With DFT-LDA, we obtain for the (0001) surface of HfTi3 (P63/mmc) (9.3 Å film) (remark: doubtful: it includes the strain energy of another functional's geometry) a surface energy per unit area of 2.08 J/m². With DFT (PBEsol), we obtain for VWSi4 (C2/m, No. 12) (remark: without LO-TO splitting) a highest-frequency Γ mode without LO–TO splitting of 430 1/cm.